Computed values

HSE06 gives PdSn2 intermetallic in Fm-3m (uniaxial strain ∥ [001]: -1.5%) a lowest zone-center optical phonon frequency (negative if imaginary) of 125.5 cm^-1.
HISS gives Hg8Se5Te3 in P3m1 (cell parameters taken from Cd8Se5Te3) a calculated electronic band gap of 0.00 eV.
PBEsol gives BeAuVO4 in I-4 (remark: without LO-TO splitting) a highest phonon wavenumber at q = 0 (without LO–TO splitting) of 848 cm^-1.
optB88-vdW predicts that WRu3Al2 intermetallic in P4/mmm has a lowest zone-center optical phonon frequency (negative if imaginary) of 101.2 cm^-1.
r2SCAN gives IrPdSi2 (iridium palladium silicide) in Pmn2_1 an electron-phonon coupling constant λ of 0.495 and a 300 K electron mean free path of 5.386 nm.
PBEsol gives ZrSi2O6 in P-31m a K_0 of 257 GPa.
HSE06+D3(BJ) gives HfTiSe2Te2 in Pm (under biaxial strain of +1.5% in the (100) plane) a V/N of 24.7 A^3/atom.
Measurements on Si0.8Ge0.2 (alloy, amorphous) find an optical gap of 1.62 eV (film, hydrogenated (a-Si1-xGex:H), glow discharge). r2SCAN predicts that GeSi4 in C2/m has a calculated electronic band gap of 0.74 eV.